Computed values

| Crystal | Space group | Theory | Remark | Magnetization M [μ_B/atom] |
|---|---|---|---|---|
| RbAlBr4 | I41/a | r2SCAN meta-GGA | - | 0.00 |
| LaYRh6H2 | Fm-3m | r2SCAN meta-GGA | - | 0.00 |
| Lu6UO12 | R-3 | r2SCAN meta-GGA | - | 0.00 |
| Cs4AuBi3 | P21 | r2SCAN+rVV10 | - | 0.00 |
| SrSn2As2 | P63mc | r2SCAN+rVV10 | - | 0.00 |
| Ti2PtH2 | I4/mmm | r2SCAN meta-GGA | the magnetic order is undecided | 0.11 |
| BaSnP | P4/nmm | optB86b-vdW | - | 0.00 |
| LiMgAlH6 | P321 | r2SCAN meta-GGA | - | 0.00 |
| Rh2FeIn | Fm-3m | r2SCAN meta-GGA | - | 1.13 |
| LiBaP | P-6m2 | r2SCAN+rVV10 | - | 0.00 |
| CaYCdTl | F-43m | r2SCAN meta-GGA | - | 0.00 |
| MgSc2S4 thiospinel | - | r2SCAN meta-GGA | - | 0.00 |
| BiSbSeS2 | P3m1 | r2SCAN+D4 | - | 0.00 |
| K2Y2As2O | I4/mmm | r2SCAN meta-GGA | - | 0.00 |
| PtTl2 | I4/mcm | DFT (PBEsol) | - | 0.00 |
| K2GeAs2 | Ibam | r2SCAN+rVV10 | - | 0.00 |
| double perovskite Ca2AlTaO6 | - | r2SCAN meta-GGA | - | 0.00 |
| Ta2O3F4 | P4/m | r2SCAN meta-GGA | - | 0.00 |
| BaMg2PbH2 | P-3m1 | r2SCAN meta-GGA | - | 0.00 |
| La3Sb | Cmcm | r2SCAN meta-GGA | - | 0.13 |
| SrGeTeO6 | P312 | r2SCAN meta-GGA | - | 0.00 |
| Sn2AsBr | R-3m | r2SCAN+rVV10 | - | 0.00 |
| K2PdIF3 | Amm2 | r2SCAN meta-GGA | - | 0.00 |
| CsNaPbF6 | F-43m | r2SCAN meta-GGA | - | 0.00 |
| Fe2RhPt | I4/mmm | r2SCAN meta-GGA | - | 0.00 |
| BiNbSe2 | P-6m2 | r2SCAN+rVV10 | - | 0.00 |
| VP3 | Pnma | r2SCAN meta-GGA | - | 0.00 |
| Th2ReTcAl2 | Cm | r2SCAN+rVV10 | - | 0.00 |
| RbInS2 | I-42d | r2SCAN+rVV10 | - | 0.00 |
| Na2LiBe2F7 | P-421m | r2SCAN meta-GGA | - | 0.00 |
| NaCaPt2P2 | P-3m1 | r2SCAN meta-GGA | - | 0.00 |
| Mg4Zn3 | P6/mmm | r2SCAN meta-GGA | - | 0.00 |